DFT results

| Crystal | Symmetry | System | Functional | Remark | Harmonic mean of the directional hole effective masses [mₑ] |
|---|---|---|---|---|---|
| ScInAlGaO6 | R3 | -2.25% isotropic strain within the (0001) plane | vdW-DF | - | 2.034 |
| BaTiO2S | Pmm2 | - | r²SCAN | doubtful | 0.847 |
| GeBiSbTe4 | R-3m | - | LDA | - | 0.075 |
| Ga3PO7 | R3m | - | PBEsol+D3 | doubtful | 1.928 |
| ordered Ge0.25Si0.75O2 | C2 | -1% isotropic strain within the (001) plane | PBE+D3(BJ) | - | 2.507 |
| ordered In0.25Al0.75N | P3m1 | - | PBE+D4 | - | 0.708 |
| La3Si2N3O4 | Immm | - | PBE | - | 0.955 |
| ordered BaHf0.5Zr0.5O3 | P4/mmm | -0.8% isotropic strain within the (110) plane | PBE | - | 1.214 |